Calculations on Al7Ga5Cu12S24 [P1, triclinic] (gap: HSE06, wavelength: 589, thickness: 500) with r²SCAN with independent particles and HSE06's gap, at long wavelengths yield a long-wave refractive index by independent particles of 2.44 and a long-wave birefringence by independent particles of 0.032. Calculations on CaGe2O5 [Pbam] (gap: HSE06, wavelength: 589, thickness: 500) with r²SCAN with independent particles and HSE06's gap, at long wavelengths yield a long-wave refractive index by independent particles of 1.85 and a long-wave birefringence by independent particles of 0.068. Calculations on wurtzite GaAs (gap: HSE06, wavelength: 589, thickness: 500) with r²SCAN with independent particles and HSE06's gap, at long wavelengths yield a long-wave refractive index by independent particles of 3.20 and a long-wave birefringence by independent particles of 0.043. Measurements on GaAs (F-43m) find a refractive index of 3.3 (298 K). Calculations on Zn3Be9As4Te6 [C222, orthorhombic] (gap: HSE06, wavelength: 589, thickness: 500) with r²SCAN with independent particles and HSE06's gap, at long wavelengths yield a long-wave refractive index by independent particles of 2.91 and a long-wave birefringence by independent particles of 0.032. With r²SCAN with independent particles and HSE06's gap, at long wavelengths, we obtain for Y23AgAl8O48 [Pm] (gap: HSE06, wavelength: 589, thickness: 500) a long-wave refractive index by independent particles of 1.89 and a long-wave birefringence by independent particles of 0.067. With r²SCAN with independent particles and HSE06's gap, at long wavelengths, we obtain for AlZn2Cd2LiS6 [P1, triclinic] (gap: HSE06, wavelength: 589, thickness: 500) a long-wave refractive index by independent particles of 2.20 and a long-wave birefringence by independent particles of 0.025. With r²SCAN+U with independent particles and HSE06's gap, at long wavelengths, we obtain for Cs3VMo2S6O24 [P-3, trigonal] (gap: HSE06, wavelength: 589, thickness: 500) a long-wave refractive index by independent particles of 1.67 and a long-wave birefringence by independent particles of 0.001. Calculations on W24N47Cl [P1, triclinic] (gap: own, wavelength: 1000, thickness: 500) with r²SCAN with independent particles and r²SCANh's gap, at long wavelengths yield a long-wave refractive index by independent particles of 2.91 and a long-wave birefringence by independent particles of 0.170. Calculations on GaTe [R3m, rhombohedral] (gap: HSE06, wavelength: 589, thickness: 500) with r²SCAN with independent particles and HSE06's gap, at long wavelengths yield a long-wave refractive index by independent particles of 2.89 and a long-wave birefringence by independent particles of 0.178. With r²SCAN with independent particles and HSE06's gap, at long wavelengths, we obtain for ZnNdAsO [R-3m, rhombohedral] (gap: HSE06, wavelength: 589, thickness: 500) a long-wave refractive index by independent particles of 2.88 and a long-wave birefringence by independent particles of 0.016. Calculations on In2LiK5NHS5 [P1, triclinic] (gap: HSE06, wavelength: 589, thickness: 500) with r²SCAN+rVV10 with independent particles and HSE06's gap, at long wavelengths yield a long-wave refractive index by independent particles of 1.93 and a long-wave birefringence by independent particles of 0.048. Calculations on InCa4TlLi2O8 [I4mm, tetragonal] (gap: HSE06, wavelength: 589, thickness: 500) with r²SCAN+rVV10 with independent particles and HSE06's gap, at long wavelengths yield a long-wave refractive index by independent particles of 2.11 and a long-wave birefringence by independent particles of 0.072. With r²SCAN with independent particles and HSE06's gap, at long wavelengths, we obtain for Nb2HfY4O12 [C2/m, monoclinic] (gap: HSE06, wavelength: 589, thickness: 500) a long-wave refractive index by independent particles of 2.12 and a long-wave birefringence by independent particles of 0.217.